## adsorbed COOH on Ru(10-15) bearing 1.2 preadsorbed 2,3-dimethylbutadiene (dmbd) molecules per nm², 1.69 nm² cell, dmbd: 2,3-dimethylbutadiene
rev-vdW-DF2 results
shortest O–Ru bond length between adsorbate and surface: 2.12 Å
shortest C–Ru bond length between adsorbate and surface: 2.04 Å
d_max(O-C) within the adsorbate: 1.35 Å
adsorbate O–H bond length: 0.98 Å